dried a-SiO2 with strained, exposed Si sites and 1.4 free OH/nm², reaction HfCl4 → HfCl3* + Cl* at a full inhibitor layer of aniline (bound by aniline → C6H6N* + H*; 1.4 per nm²), less one molecule per cell,, 1.45 nm² slab cell, gas phase at 10 Pa | transition-state theory on rev-vdW-DF2//r2SCAN+rVV10 (remark: not checked against measurements; one patch of a glass that a learned potential made; the slab has a lower form; with estimated vibrations) | log10(net TOF / s⁻¹) at 150 °C, without competing reactions 3.4 | log10(net TOF / s⁻¹) at 250 °C, without competing reactions 3.1 | log10(net TOF / s⁻¹) at 350 °C, without competing reactions 2.5
a-Si3N4 surface bearing 4.3 NH2 groups and 4.3 NH groups per nm², reaction [C5H7O2]* + Ru(EtCp)(NC4H4) → EtCp* + [C5H7O2]Ru(NC4H4) (Ru(EtCp)(NC4H4) = (ethylcyclopentadienyl)(pyrrolyl)ruthenium) at a full inhibitor layer of acetylacetone (enol) (bound by Hacac + NH2* → C5H7O2* + NH3; 3.4 per nm²), 1.16 nm² slab cell, gas phase at 10 Pa | transition-state theory on rev-vdW-DF2//r2SCAN+rVV10 (remark: not checked against measurements; from a constrained structure, not a true saddle; its edge-sharing tetrahedra may be unusually reactive; one patch of a glass that a learned potential made; the final products' energy is unknown; the slab has a lower form; with estimated vibrations) | log10(net TOF / s⁻¹) at 150 °C, without competing reactions -81.4 | log10(net TOF / s⁻¹) at 250 °C, without competing reactions -66.2 | log10(net TOF / s⁻¹) at 350 °C, without competing reactions -55.8